First-principles data

* the aqueous cleavage of the Ge-H bond of GeH(GeH3)F-H (a cluster model of germanium) by water, 3 further explicit waters, in pure water, associative path: LC-ωPBE-D3(BJ)/SMD//B3LYP-D4 (remark: this method missed its lab check; ωB97M-V's barriers for Ge and SiGe are far above those from measured etch rates) activation free energy at 25 °C (largest rise from the reactants or any earlier minimum) 140.1 kJ/mol, log10 k (Eyring, per bond, k in s⁻¹, 25 °C, pure water) -11.8
* aqueous oxidation of the Si-H bond of Si-H at a corner of a ten-atom cage cut from silicon and capped with H, as on a (111) face (a cluster model of silicon) by H2O2, 3 further explicit waters, etchant at 1 mol/L, an alternative to the lowest path found, one-step oxidation: PBE0-D3(BJ)/SMD//B3LYP-D4 (remark: this method missed its lab check) activation free energy at 25 °C (largest rise from the reactants or any earlier minimum) 133.7 kJ/mol
* Si-N cleavage reaction in the SiN_x wet etch by aqueous HF (model cluster Si(NH2)3-N(SiH3)2), 3 further explicit waters, etchant at 1 mol/L, associative path: PBE0-D3(BJ)/SMD//B3LYP-D4 (remark: this method missed its lab check; probably overstates the barrier, as another protonated group would leave first; ωB97M-V's Si-N barriers are far below those from measured etch rates) Gibbs energy of activation at 25 °C taken as the largest increase from the reactants or any preceding minimum on or off the reaction path 73.8 kJ/mol, log10 of the reaction rate per bond in 1/s from the Eyring equation at 25 °C with 1 M etchant -0.1
* hydrolytic cleavage of the germanium–silicon bond of the SiGe model compound GeH(SiH3)(OH)-SiH3 by H2O in an aqueous medium, 3 further explicit waters, in pure water, an alternative to the lowest path found, direct path with no adduct: PBE0-D3(BJ)/SMD//B3LYP-D4 (remark: this method missed its lab check; rough, as a constrained structure stands in for a saddle; ωB97M-V's barriers for Ge and SiGe are far above those from measured etch rates) activation free energy at 25 °C (largest rise from the reactants or any earlier minimum) 163.3 kJ/mol
* Ge–O scission by OH⁻(aq) in the Ge(OH)3-OSiH3 cluster representing the oxide of SiGe, 3 further explicit waters, etchant at 1 mol/L, associative path: ωB97M-V/SMD//B3LYP-D4 (remark: this method missed its lab check) activation free energy at 25 °C (largest rise from the reactants or any earlier minimum) 29.3 kJ/mol, log10 of the reaction rate per bond in 1/s from the Eyring equation at 25 °C with 1 M etchant 7.7
* the aqueous cleavage of the Si-O bond of C8H24O4Si4 (SMILES C[Si]1(C)O[Si](C)(C)O[Si:1](C)(C)[O:2][Si](C)(C)O1, between its mapped atoms) by acid hydrolysis with H3O⁺, 3 further explicit waters, etchant at 1 mol/L, an alternative to the lowest path found, direct path with no adduct: LC-ωPBE-D3(BJ)/SMD//B3LYP-D4 (remark: this method missed its lab check; probably too high, as the hydronium must stay beside the bond) activation free energy at 25 °C (largest rise from the reactants or any earlier minimum) 104.0 kJ/mol
* aqueous cleavage of the B-O bond of B(OH)2-OH by H2O2 (keeping its O-O bond), 3 further explicit waters, etchant at 1 mol/L, associative path: ωB97M-V/C-PCM//B3LYP-D4 (remark: this method missed its lab check) activation free energy at 25 °C (largest rise from the reactants or any earlier minimum) 65.0 kJ/mol, log10 of the reaction rate per bond in 1/s from the Eyring equation at 25 °C with 1 M etchant 1.4
* water-induced splitting of the Si–N linkage of Si(NH2)2F-NH2 (a molecular model of silicon nitride) in aqueous media, 3 further explicit waters, in pure water, associative path: ωB97M-V/C-PCM//B3LYP-D4 (remark: this method missed its lab check; ωB97M-V's Si-N barriers are far below those from measured etch rates) activation free energy at 25 °C (largest rise from the reactants or any earlier minimum) 71.3 kJ/mol, log10 k (Eyring, per bond, k in s⁻¹, 25 °C, pure water) 0.3
* aqueous cleavage of the Si-H bond of Si(AsH2)(SiH3)(OH)-H (a cluster model of silicon with arsenic) by water, 3 further explicit waters, in pure water, associative path: r2SCAN-D4/SMD//B3LYP-D4 (remark: this method missed its lab check) activation free energy at 25 °C (largest rise from the reactants or any earlier minimum) 81.9 kJ/mol, log10 k (Eyring, per bond, k in s⁻¹, 25 °C, pure water) -1.6
* F⁻-induced Ge-Ge bond breaking in GeH(GeH3)(OH)-GeH3 (a germanium cluster model) in water, 3 further explicit waters, etchant at 1 mol/L, an alternative to the lowest path found, associative path: PBE0-D3(BJ)/SMD//B3LYP-D4 (remark: this method missed its lab check; rough, as a constrained structure stands in for a saddle; ωB97M-V's barriers for Ge and SiGe are far above those from measured etch rates) activation free energy at 25 °C (largest rise from the reactants or any earlier minimum) 124.6 kJ/mol
* aqueous-phase Si–N bond cleavage by H2O, aided by ethylenediamine, in the SiN_x model cluster Si(NH2)2F-NHSiH3, 3 further explicit waters, etchant at 1 mol/L, a second alternative to the lowest path found, associative path: ωB97M-V/C-PCM//B3LYP-D4 (remark: this method missed its lab check; ωB97M-V's Si-N barriers are far below those from measured etch rates) activation free energy at 25 °C (largest rise from the reactants or any earlier minimum) 68.5 kJ/mol
* HF-induced splitting of Sn(OH)3-OSn(OH)3 (SnO2 model cluster) at its Sn–O bond under aqueous conditions, 2 further explicit waters, etchant at 1 mol/L, an alternative to the lowest path found, a path on which the metal first binds the new group: ωB97M-V/SMD//B3LYP-D4 (remark: this method missed its lab check; the metal has fewer neighbors than in many solids, so may react far more easily than its film; the metal may hold too few waters; ωB97M-V's barriers on metals are below measured ones; forms with a further bridge, which can be much lower, were left out) activation free energy at 25 °C (largest rise from the reactants or any earlier minimum) 52.3 kJ/mol
* oxidation of the Ge–Si bond in the SiGe cluster model Ge(OH)3-SiH3 by H2O2 in aqueous solution, 3 further explicit waters, etchant at 1 mol/L, multistep oxidation: r2SCAN-D4/SMD//B3LYP-D4 (remark: this method missed its lab check; ωB97M-V's barriers for Ge and SiGe are far above those from measured etch rates) activation free energy at 25 °C (largest rise from the reactants or any earlier minimum) 59.6 kJ/mol, log10 of the reaction rate per bond in 1/s from the Eyring equation at 25 °C with 1 M etchant 2.4
* the aqueous cleavage of the Si-O bond of Si(OH)2F-OSi(OH)3 (a cluster model of SiO2) by H2PO4⁻, 3 further explicit waters, etchant at 1 mol/L, associative path: ωB97M-V/SMD//B3LYP-D4 (remark: this method missed its lab check) activation free energy at 25 °C (largest rise from the reactants or any earlier minimum) 50.3 kJ/mol, log10 of the reaction rate per bond in 1/s from the Eyring equation at 25 °C with 1 M etchant 4.0, decimal logarithm of the second-order Eyring rate coefficient per bond in dm³ mol⁻¹ s⁻¹ at 25 °C and infinite dilution 7.1
* aqueous cleavage of the B-O bond of B(OH)2-OSi(OH)3 (a cluster model of borosilicate glass) by HF with acetic acid, 3 further explicit waters, etchant at 1 mol/L, its parts already together, associative path: r2SCAN-D4/SMD//B3LYP-D4 (remark: this method missed its lab check) activation free energy at 25 °C (largest rise from the reactants or any earlier minimum) 31.8 kJ/mol, log₁₀(k_TST/s⁻¹) per bond (25 °C, [preassociated etchant] = 1 M) 7.2
* aqueous reaction GeH3-OH + HF2⁻ (Ge–O bond scission), 3 further explicit waters, etchant at 1 mol/L, associative path: ωB97M-V/C-PCM//B3LYP-D4 (remark: this method missed its lab check; rough, as its top isn't a saddle) activation free energy at 25 °C (largest rise from the reactants or any earlier minimum) 64.6 kJ/mol, log10 of the reaction rate per bond in 1/s from the Eyring equation at 25 °C with 1 M etchant 1.5
* the aqueous cleavage of the Si-Si bond of SiH(SiH3)2-SiH3 (a cluster model of silicon) by NH3, 3 further explicit waters, etchant at 1 mol/L, an alternative to the lowest path found, direct path with no adduct: ωB97M-V/C-PCM//B3LYP-D4 (remark: this method missed its lab check; rough, as a constrained structure stands in for a saddle) activation free energy at 25 °C (largest rise from the reactants or any earlier minimum) 160.7 kJ/mol
* aqueous cleavage of the Si-O bond of Si((CH2)3NH2)(OH)2-OSiH3 (a cluster model of a low-k film or a silane's monolayer) by water, 3 further explicit waters, in pure water, associative path: ωB97M-V/C-PCM//B3LYP-D4 (remark: this method missed its lab check) activation free energy at 25 °C (largest rise from the reactants or any earlier minimum) 63.3 kJ/mol, log10 k (Eyring, per bond, k in s⁻¹, 25 °C, pure water) 1.7
* breaking of the Hf–O bond in the HfO2 model compound Hf(OH)3-OHf(OH)3 by ethanoic acid under aqueous conditions, 3 further explicit waters, etchant at 1 mol/L, a path on which the metal first binds the new group: ωB97M-V/SMD//B3LYP-D4 (remark: this method missed its lab check; the metal has fewer neighbors than in many solids, so may react far more easily than its film; the metal may hold too few waters; ωB97M-V's barriers on metals are below measured ones; forms with a further bridge, which can be much lower, were left out) activation free energy at 25 °C (largest rise from the reactants or any earlier minimum) 54.8 kJ/mol, log10 of the reaction rate per bond in 1/s from the Eyring equation at 25 °C with 1 M etchant 3.2
* aqueous cleavage of the Si-Si bond of SiH3-SiH3 (a cluster model of silicon) by water (helped by ethylenediamine), 3 further explicit waters, etchant at 1 mol/L, associative path: r2SCAN-D4/SMD//B3LYP-D4 (remark: this method missed its lab check) activation free energy at 25 °C (largest rise from the reactants or any earlier minimum) 68.9 kJ/mol, log10 of the reaction rate per bond in 1/s from the Eyring equation at 25 °C with 1 M etchant 0.7
* the aqueous cleavage of the In-O bond of In(OH)2(H2O)-OIn(OH)2(H2O) (a cluster model of In2O3) by NH2OH (by its O), 3 further explicit waters, etchant at 1 mol/L, an alternative to the lowest path found, a path on which the metal first binds the new group: ωB97M-V/SMD//B3LYP-D4 (remark: this method missed its lab check; the metal has fewer neighbors than in many solids, so may react far more easily than its film; the metal may hold too few waters; ωB97M-V's barriers on metals are below measured ones; forms with a further bridge, which can be much lower, were left out) activation free energy at 25 °C (largest rise from the reactants or any earlier minimum) 52.6 kJ/mol
* aqueous cleavage of the Ge-O bond of GeH(GeH3)2-OH (a cluster model of germanium) by HF2⁻, 3 further explicit waters, etchant at 1 mol/L, associative path: r2SCAN-D4/SMD//B3LYP-D4 (remark: this method missed its lab check) activation free energy at 25 °C (largest rise from the reactants or any earlier minimum) 40.0 kJ/mol, log10 of the reaction rate per bond in 1/s from the Eyring equation at 25 °C with 1 M etchant 5.8
* HF-induced splitting of Al(OH)2(H2O)-SbH2 (AlSb model cluster) at its Al–Sb bond under aqueous conditions, 3 further explicit waters, etchant at 1 mol/L, a path on which the metal first binds the new group: r2SCAN-D4/SMD//B3LYP-D4 (remark: this method missed its lab check; the metal has fewer neighbors than in many solids, so may react far more easily than its film; the metal may hold too few waters; ωB97M-V's barriers on metals are below measured ones) activation free energy at 25 °C (largest rise from the reactants or any earlier minimum) 38.1 kJ/mol, log10 of the reaction rate per bond in 1/s from the Eyring equation at 25 °C with 1 M etchant 6.1
* cleavage of the Si–H bond in the SiH(GeH3)F–H cluster model of SiGe by OH⁻ in aqueous solution, 3 further explicit waters, etchant at 1 mol/L, an alternative to the lowest path found, associative path: r2SCAN-D4/SMD//B3LYP-D4 (remark: this method missed its lab check; rough, as a constrained structure stands in for a saddle) activation free energy at 25 °C (largest rise from the reactants or any earlier minimum) 38.2 kJ/mol